Simulation summary

IrAsTe [Pmn21] by HSE06 -> calculated smallest direct gap 1.88 eV
Co2IBr5 [P41212] by HSE06 -> calculated smallest direct gap 2.41 eV, calculated electronic band gap E_g with SOC included 2.22 eV
Cs2AcBr5 [C2/c] by HSE06 -> calculated smallest direct gap 5.35 eV
Cu3Hg2S2Cl3 [C2/m] by HSE06 -> calculated smallest direct gap 1.91 eV
RbBaTaS4 [Pnma] by HSEsol -> calculated smallest direct gap 3.35 eV, calculated electronic band gap E_g with SOC included 3.32 eV, crystallographic density D_x 4.37 g/cc, decomposition energy (negative if stable) -18 meV atom⁻¹
Na5Ti3O8 [F222] by r2SCAN+U -> calculated smallest direct gap 0.18 eV
matlockite-type BaIF [P4/nmm] by HSE06 -> calculated smallest direct gap 5.05 eV, crystallographic density D_x 5.27 g/cc, decomposition energy (negative if stable) -40 meV atom⁻¹ [experiment: BaIF (P4/nmm): density 5.45 g/cm³ (Eu-doped)]
Li6MgHfO6 [R3] by HSE06 -> calculated smallest direct gap 6.85 eV